Simulation summary

Q: What does rev-vdW-DF2 give for solid Zr(C8H14NO2)2(OiPr)2 (C8H14NO2 has SMILES CCN(CC)C(=O)C=C(C)[O-]) (P21/c molecular crystal with 4 formula units in the primitive unit cell)?
A: The ρ is 1.334 g cm⁻³ and the lattice parameter along the unique axis is 15.772 Å.

Q: What does HSE06-D3(BJ)//r2SCAN+rVV10 give for the reaction Ru(tmm)(CO)3 → Ru(tmm)(CO)2* + CO (Ru(tmm)(CO)3 = tricarbonyl(trimethylenemethane)ruthenium) at a full inhibitor layer of bis(dimethylamino)dimethylsilane (bound by SiMe2(NMe2)2 + H* → SiC4H12N* + C2H7N; 2.3 per nm²) on hydroxylated monoclinic ZrO2(-111), with 4.5 bridging OH per nm² (1.33 nm² cell) (remark: not checked against measurements; from a constrained structure, not a true saddle; the reference layer relaxed to a lower form)?
A: The apparent activation energy relative to the separated reactants is 5.65 eV, the surface reaction barrier starting from the adsorbed state is 6.07 eV and the ΔETS = ETS(with inhibitor) − ETS(without inhibitor), best site on each surface is 4.94 eV.

Task: estimate the r2SCAN result for the point defect Oᵢ in alpha-aluminium oxide (overall spin moment 0 μB when the defect charge is 0, 1 μB when it is -1) (remark: one charge is never the lowest (negative U); from an extrapolated curve; such barriers missed their lab check, and real ones can be far lower).
Answer: classical electron capture barrier at charge 0 from the configuration coordinate diagram 0.03 eV, Marcus-theory energy barrier to electron capture, initial charge 0 0.00 eV and Marcus-theory energy barrier to hole capture, initial charge -1 0.00 eV

Task: estimate the r2SCAN result for Pca2₁ Hf₀.₅Zr₀.₅O₂ (biaxially strained (0%) (001) film, one Hf₁₆Zr₁₆O₆₄ special quasi-random supercell, monodomain state, direction 1 the long axis and direction 3 the polar axis, with P measured from fluorite) (remark: not checked against measurements).
Answer: second-order elastic constant C11 374 GPa, second-order elastic constant C22 403 GPa, second-order elastic constant C33 395 GPa, second-order elastic constant C23 130 GPa, second-order elastic constant C13 108 GPa and second-order elastic constant C12 143 GPa

Q: What does HSE06 on r2SCAN geometries give for an O atom (bonded to 1 Ga and 3 Zn at 1.82 to 2.01 Å) in amorphous In-Ga-Zn oxide (In:Ga:Zn = 1:1:4) (defect-free, quenched sample 3) (remark: such values missed their lab check; a learned potential made the glass)?
A: The ¹⁷O quadrupolar coupling constant C_Q is -3.07 MHz.

Task: estimate the rev-vdW-DF2 result for Al-terminated Al₃Ti(110) with subsurface interstitial H (1.4 H atoms/nm², lowest-energy site 2.15–4.3 Å below the surface).
Answer: H vibrational frequency (lowest of three modes, frozen lattice) 510 cm-1, second lowest of the three H normal-mode frequencies in a rigid host 666 cm-1 and highest of the three H normal-mode frequencies in a rigid host 1477 cm-1

Task: estimate the B2GP-PLYP-D3(BJ)//ωB97X-D3(BJ) result for gaseous ZrF2Cl2 (name: dichlorodifluorozirconium).
Answer: vertical IP 12.13 eV

Q: What does r2SCAN+rVV10 give for the reaction Si-N + CH3OH → Si-OCH3 + H-N of one molecule with one Si-N bond in non-crystalline SiCN hydrogenated to 39 at.% H (cell formula Si₃₆N₂₂C₂₈H₅₄) (at one 1.72 Å bond picked as typical, with the attacked Si bonded to 2 N and 2 C, and the leaving N to 3 Si at angles of 113° and 121° to the bond, in the product) (remark: the glass is a bond-switching model; the attacked bond doesn't fully break)?
A: The net atomic charge on the attacked Si (Bader) is 2.98 e, the q_Bader(leaving N) is -1.98 e, the partial charge (Bader) on the molecule's O is -1.36 e and the atoms-in-molecules (AIM) net charge of the transferred hydrogen is 0.41 e.

Q: What does rev-vdW-DF2//r2SCAN+rVV10 give for the reaction SiH4(g) → SiH3* + H* (dissociative adsorption; SiH3 goes to the Sn atom and H to the Si atom) at the two atoms of one dimer (bare Si and bare Sn) on bare silicon (001) wafer surface, 2×1 reconstructed (A = 2.36 nm² per surface cell) (remark: not checked against measurements)?
A: The adsorption energy of the reactant before it reacts (negative values mean binding) is -0.40 eV and the E_rxn (product vs. separated reactants) is -1.35 eV.

Q: What does r2SCAN+rVV10 give for perovskite SrTiO3 with 4 Hf for Ti in 8 formula units (one quasi-random cell, stress-free, space group Cc, pseudocubic axes a ≤ b ≤ c) (remark: not checked against measurements)?
A: The length of lattice vector a is 3.969 Å, the cell parameter along the b axis is 4.005 Å, the cell parameter along the c axis is 4.005 Å, the volume per formula unit is 63.65 Å^3, the average cation–anion–cation bond angle between linked octahedra is 164.4 ° and the largest absolute difference between a cell angle and 90° is 0.2 °.

Q: What does r2SCAN+rVV10//rev-vdW-DF2 give for Si₂H₆ on Ir(111) with 13.6 preadsorbed F atoms per nm² (in-plane cell area 1.03 nm²) (remark: the same calculation in rev-vdW-DF2 missed its lab check on clean surfaces; an adsorbed state may be short-lived; it may split as it lands)?
A: The surface binding energy of the adsorbate, Eb (negative if bound) is -3.04 eV.

Q: What does LAK on r2SCAN geometries give for an O vacancy (charge +1; the missing O was bonded to 1 In, 1 Ga and 2 Zn; nearest metals Ga at 1.8 Å, Zn at 1.9 Å, In at 2.5 Å, Zn at 2.8 Å and Ga at 3.6 Å) in amorphous InGaZnO4 (cooled at 3 K/ps) (remark: not checked against measurements; a learned potential made the glass; it may ionize in a larger cell; this form is never the stable one in HSE06)?
A: The overall ESR hyperfine broadening from In, Ga and H nuclei (standard deviation σ) is 104.3 mT, the RMS field spread σB of the whole In, Ga and H EPR hyperfine pattern about its center of gravity (largest single-nucleus contribution excluded) is 24.7 mT and the spin PR (fraction of the ~170-atom supercell) is 0.040.

Q: What does transition-state theory on r2SCAN+rVV10 give for the ligand transfer F* + BBr3 → Br* + BFBr2, which hands Br to a top Hf atom (originally bonded to 5 F and 3 O) on fluorinated m-HfO₂(1̄11), F areal density 18.3 × 10¹⁴ cm⁻² (surface area of 1.31 nm² per cell) (remark: this method missed its lab check on barriers; a lower path may exist; a surface atom is also pulled from its site; the starting site has a lower form; the surface is metastable, as it has a lower form)?
A: The log10 of the reaction rate per free site (s⁻¹) from the gas at 1 Torr and 150 °C is -4.9, the log10 of the reaction rate per free site (s⁻¹) from the gas at 1 Torr and 250 °C is -3.8, the log10 of the reaction rate per free site (s⁻¹) from the gas at 1 Torr and 350 °C is -3.0, the log10 of the unimolecular rate constant in s⁻¹ at 150 °C, adsorbed state to transition state is 1.9, the log10 of the unimolecular rate constant in s⁻¹ at 250 °C, adsorbed state to transition state is 3.9 and the log10 of the unimolecular rate constant in s⁻¹ at 350 °C, adsorbed state to transition state is 5.3.

Task: estimate the PBEsol with a finer k-mesh on r2SCAN+rVV10 geometries result for a shorted capacitor of polar (Pca21) Hf0.5Zr0.5O2 (001) between W(110) electrodes (8 cation planes thick, ordered alloy, bcc W strained to fit the film, abrupt single-domain model, polarization counted from cubic fluorite, with Ti in place of all the outermost cations at its top interface) (remark: not checked against measurements).
Answer: energy asymmetry between the polar states, E(Pup) − E(P_down) -0.54 J/m²

Q: What does ωB97M-V//ωB97X-D3(BJ) give for gaseous AsCl(NHMe) (name: chloro(methylamido)arsenic) (remark: not checked against measurements)?
A: The adiabatic ionisation potential (AIP) is 7.05 eV.

Task: estimate the LAK ΔSCF on r2SCAN geometries result for an O atom (neighbours Ga at 1.80 Å (which has 5 O), Ga at 1.89 Å (6 O), In at 2.14 Å (6 O)) in amorphous oxide of In and Ga in the atomic ratio 1:2 (quenched sample no. 2, free of defects) (remark: not checked against measurements; a learned potential made the glass).
Answer: O 1s core-level binding energy shift relative to the O average in the defect-free film -0.51 eV